Calculated properties

At the PET-OMat-S+D3(BJ) (machine-learned potential) level, alpha-BeBr₂ (-3.6% strain along [001], no Poisson relaxation) shows an energy relative to the unstrained structure of 5.215 meV/atom and an applied uniaxial stress (σ > 0 for tension) of -1.797 GPa. According to PBE+D3(BJ), hexagonal Sb₂Te (-0.5% (0001) biaxial strain) has an energy relative to the unstrained structure of 0.411 meV/atom and an avg. in-plane stress (+ = tension) of -0.390 GPa.